{"compound": "B at the coincidence interface of Cu(111) with N-terminated TiN(111)", "system": "substituting for Cu 0.4 Å from the interface plane, towards the TiN, one solute atom per 0.66 nm², matched at 4:3 surface cells, rotated by 30°, TiN strained by -2.4% and -2.4%", "method": "DFT-r2SCAN", "remark": "not checked against measurements; an idealized interface, with no sites tried inside the TiN; the solute relaxes over 1 Å off that site", "solute segregation energy, referenced to an interstitial site in bulk Cu (negative values favour segregation) [eV]": -1.48}
{"compound": "fcc Cu Σ9 (114)[1-10] symmetrical tilt grain boundary with N impurity", "system": "1 solute atom per 1.08 nm²", "method": "DFT-r2SCAN", "remark": "this method missed its lab check", "solute binding energy at the most stable site relative to an interstitial site in bulk Cu, negative if bound [eV]": -0.54}
{"compound": "N at the coincidence interface of Cu(111) with Ta-terminated WC-type TaN(0001)", "system": "substituting on the most open Cu site, one solute atom per 0.66 nm², matched at 4:3 surface cells, rotated by 30°, TaN strained by -0.6% and -0.6%", "method": "DFT-r2SCAN", "remark": "not checked against measurements; an idealized interface, with no sites tried inside the TaN; the solute relaxes over 1 Å off that site", "solute segregation energy, referenced to an interstitial site in bulk Cu (negative values favour segregation) [eV]": -2.42}